Q: What does PBEsol give for Zn₂Au₁₀Ga₉Sb₉ [P3] (far pair) (remark: doubtful: the reference from which the result counts may be unsound)?
A: The energy change ΔE on forming the pair from isolated defects is -0.124 eV.